At the r2SCAN+rVV10 level, a Cl atom (bonded to Si; accepting an H bond from O) of intact adsorbed SiMe2Cl2 on (-111)-oriented monoclinic HfO2 after surface hydroxylation (2.3 × 10¹⁴ terminal and 2.3 × 10¹⁴ bridging OH groups/cm²) (0.76 nm⁻² coverage) (remark: partly dissociated, with a bond stretched by over 18%; at best metastable, as a reacted form is lower) shows a length of the Cl–Si bond of 2.21 Å, a length of the hydrogen bond accepted from oxygen, measured between H and the acceptor of 2.33 Å and a vertical position with respect to the top non-H surface atom prior to adsorption of 2.0 Å.

At the r2SCAN+rVV10 level, a Cl atom (in Cl2Si; bonded to Si; one of 2 alike) of the adsorbed product of the step SiCl3* → SiCl2* + Cl* (earlier: Si2Cl6 dissociates at its bond to SiCl3; SiCl3 = trichlorosilyl) on bare m-ZrO2(-111) surface (0.75 nm⁻² coverage) (remark: the product may have lower forms) shows a length of the Cl–Si bond of 2.03 Å and a vertical position with respect to the top non-H surface atom prior to adsorption of 2.6 Å.

According to r2SCAN+rVV10, a Cl atom (bonded to Si; one of 2 alike) of intact adsorbed SiCl2 on Ru(0001)-(1×1)-H with H in all fcc hollows (0.99 nm⁻² coverage) (remark: a bond of the surface opens) has a length of the Cl–Si bond of 2.07 Å and a vertical position with respect to the top non-H surface atom prior to adsorption of 3.5 Å.

According to r2SCAN+rVV10, a Cl atom (bonded to Si, and to Ti of the surface; accepting an H bond from O; one of 2 alike) of intact adsorbed Si(nPr)Cl3 on (001)-oriented anatase TiO2 after surface hydroxylation (4.7 × 10¹⁴ terminal OH groups/cm²) (0.78 nm⁻² coverage) (remark: the real surface's full reconstruction is left out) has a length of the Cl–Si bond of 2.36 Å, a d(Cl–Ti_surf) of 2.62 Å, a length of the hydrogen bond accepted from oxygen, measured between H and the acceptor of 2.24 Å and a vertical position with respect to the top non-H surface atom prior to adsorption of 0.9 Å.

According to r2SCAN+rVV10, a Cl atom (bonded to Si, and to Ir of the surface) of intact adsorbed SiCl2 on clean Ir(111) surface (0.98 nm⁻² coverage) (remark: at best metastable, as a reacted form is lower) has a length of the Cl–Si bond of 2.16 Å, a d(Cl–Ir_surf) of 2.55 Å and a vertical position with respect to the top non-H surface atom prior to adsorption of 2.6 Å.

According to r2SCAN+rVV10, a Cl atom (bonded to Si and Co of the surface) of reacted GaCl3 (split into Cl2Ga (on Co and Si) and Cl (on Co and Si)) on bare CoSi2(111), ending in a Si-Co-Si trilayer (coverage 0.91 per nm²) (remark: other products may be lower) has a d(Cl–Si_surf) of 2.16 Å, a d(Cl–Co_surf) of 2.40 Å and a vertical position with respect to the top non-H surface atom prior to adsorption of 1.7 Å.